Simulation summary

According to LAK on r2SCAN geometries, an H atom (neighbours Zn at 1.74 Å (which has 4 O), Zn at 2.23 Å (4 O); nearest O at 2.25 and 2.30 Å) with the most spin in its sphere at interstitial H (charge 0; as H on metal; nearest metals Zn at 1.7 Å, Zn at 2.2 Å, Zn at 2.6 Å, In at 2.6 Å and Zn at 2.6 Å) in amorphous In-Zn oxide (In:Zn = 1:5) (remark: a learned potential made the glass; this form is never the stable one in HSE06) has a spin-up minus spin-down s-electron count in the atomic PAW sphere of 0.235 electrons.
At the HSE06 on r2SCAN geometries level, a Zn atom (neighbours O at 1.90, 1.95, 2.11 and 2.36 Å; H at 1.62 Å; nearest metal Zn at 2.83 Å; 1.62 Å from the defect) at interstitial H (charge 0; as H on metal; nearest metals Zn at 1.6 Å, Zn at 1.7 Å, Ga at 2.6 Å, Zn at 2.7 Å and Zn at 2.9 Å) in amorphous Ga-Zn oxide (Ga:Zn = 1:2) (remark: a learned potential made the glass; the structure isn't a minimum in HSE06; this form is never the stable one in HSE06) shows a spin-up minus spin-down s-electron count in the atomic PAW sphere of 0.009 electrons, a n$_{p}$↑ − n$_{p}$↓ within the atomic PAW sphere of 0.017 electrons and a d component of the site-projected spin magnetisation (PAW sphere) of 0.045 electrons.
According to r²SCAN, a Zn atom (neighbours O at 1.98, 2.03, 2.07, 2.09 and 2.16 Å; nearest metal Ga at 2.92 Å; 4.75 Å from the defect) at an O vacancy holding one H (charge 0; as H on metal; the missing O was bonded to 2 Ga and 1 Zn; nearest metals Ga at 1.8 Å, Ga at 2.0 Å, Zn at 2.4 Å, Ga at 3.6 Å and Ga at 3.7 Å) in non-crystalline Ga-Zn oxide of metal composition Ga:Zn = 1:1 (remark: a learned potential made the glass; this form is never the stable one in HSE06) has a spin-up minus spin-down s-electron count in the atomic PAW sphere of 0.002 electrons, a n$_{p}$↑ − n$_{p}$↓ within the atomic PAW sphere of 0.002 electrons and a d component of the site-projected spin magnetisation (PAW sphere) of 0.004 electrons.
At the LAK on r2SCAN geometries level, a Zn atom (neighbours O at 1.83 and 2.09 Å; H at 1.63 Å; nearest metal In at 2.76 Å; 1.63 Å from the defect) at an O vacancy holding one H (charge 0; as H on metal; the missing O was bonded to 2 In and 1 Zn; nearest metals Zn at 1.7 Å, In at 2.3 Å, In at 2.4 Å, Ga at 3.2 Å and Ga at 3.7 Å) in a-InGaZnO$_{4}$ at a low density of 4.75 g/cm³ (remark: a learned potential made the glass; this form is never the stable one in HSE06) shows a spin-up minus spin-down s-electron count in the atomic PAW sphere of -0.002 electrons, a n$_{p}$↑ − n$_{p}$↓ within the atomic PAW sphere of 0.021 electrons and a d component of the site-projected spin magnetisation (PAW sphere) of 0.011 electrons.
At the HSE06 on r2SCAN geometries level, a Ga atom (neighbours O at 1.86, 1.86, 1.89 and 1.98 Å; nearest metal Ga at 2.98 Å; 2.1 Å from the defect) at an O vacancy (charge +1; the missing O was bonded to 1 In and 2 Ga; nearest metals In at 2.1 Å, Ga at 2.1 Å, Ga at 2.8 Å, Ga at 3.2 Å and Ga at 3.3 Å) in amorphous In-Ga-Zn oxide (In:Ga:Zn = 1:3:2) (remark: a learned potential made the glass; it may ionize in a larger cell; this form is never the stable one in HSE06) shows a spin-up minus spin-down s-electron count in the atomic PAW sphere of 0.011 electrons, a n$_{p}$↑ − n$_{p}$↓ within the atomic PAW sphere of 0.008 electrons and a d component of the site-projected spin magnetisation (PAW sphere) of 0.008 electrons.
At the HSE06 on r2SCAN geometries level, an In atom (neighbours O at 2.09, 2.14, 2.18, 2.19, 2.28 and 2.35 Å; nearest metal Ga at 3.02 Å; 5.27 Å from the defect) at an O vacancy (charge +1; the missing O was bonded to 3 In; nearest metals In at 2.0 Å, In at 2.1 Å, In at 2.5 Å, Ga at 3.4 Å and In at 3.4 Å) in non-crystalline In-Ga oxide of metal composition In:Ga = 1:1 (remark: a learned potential made the glass; this form is never the stable one in HSE06) shows a spin-up minus spin-down s-electron count in the atomic PAW sphere of 0.001 electrons, a n$_{p}$↑ − n$_{p}$↓ within the atomic PAW sphere of 0.000 electrons and a d component of the site-projected spin magnetisation (PAW sphere) of 0.000 electrons.
At the HSE06 on r2SCAN geometries level, an O atom (neighbours Ga at 1.84 Å (which has 3 O), In at 2.17 Å (6 O), Zn at 2.19 Å (5 O), In at 2.34 Å (6 O); 3.02 Å from the defect) at an O vacancy (charge +1; the missing O was bonded to 2 Ga and 1 Zn; nearest metals Ga at 1.7 Å, Zn at 2.0 Å, Ga at 2.3 Å, Zn at 3.0 Å and In at 3.1 Å) in amorphous In-Ga-Zn oxide (In:Ga:Zn = 2:1:2) (remark: a learned potential made the glass; it may ionize in a larger cell; this form is never the stable one in HSE06) shows a spin-up minus spin-down s-electron count in the atomic PAW sphere of 0.007 electrons and a n$_{p}$↑ − n$_{p}$↓ within the atomic PAW sphere of 0.053 electrons.
According to r²SCAN, a Ga atom (neighbours O at 1.83, 1.89 and 1.90 Å; nearest metal Ga at 3.22 Å; 1.85 Å from the defect) with the most spin in its sphere at an O vacancy (charge +1; the missing O was bonded to 1 Ga and 2 Zn; nearest metals Ga at 1.9 Å, Zn at 2.3 Å, Zn at 2.5 Å, Ga at 3.3 Å and Ga at 3.5 Å) in non-crystalline Ga-Zn oxide of metal composition Ga:Zn = 5:1 (remark: a learned potential made the glass; this form is never the stable one in HSE06) has a spin-up minus spin-down s-electron count in the atomic PAW sphere of 0.125 electrons, a n$_{p}$↑ − n$_{p}$↓ within the atomic PAW sphere of 0.108 electrons and a d component of the site-projected spin magnetisation (PAW sphere) of 0.005 electrons.